Compound	Space group	System	Method	Remark	Surface energy [J m-2]
NaTlCu12Al16Th2O48(001) surface	Cmmm, orthorhombic	-	r²SCAN	may be polar	1.7
tin tungsten oxide (SnWO4)	Pnna, orthorhombic	(100) surface	r²SCAN	-	0.4
VW	Cmmm	(151) surface	r²SCAN	-	3.4
Zr2CuAu3In2	P-4m2	(112) surface	r²SCAN	-	1.2
beryllium titanium nitride (BeTiN2)	Pna21, orthorhombic	(010) surface	r²SCAN	-	1.7
manganese aluminum iodide (Mn3AlI7)	R-3, rhombohedral	(0001) surface	r2SCAN+U+rVV10	-	0.1
Rb-Co-Ga compound Rb2Co3Ga13	Amm2, orthorhombic	(031) surface	r2SCAN+rVV10	-	1.1
Al2SiSe	I-42d	(102) surface	r²SCAN	-	0.8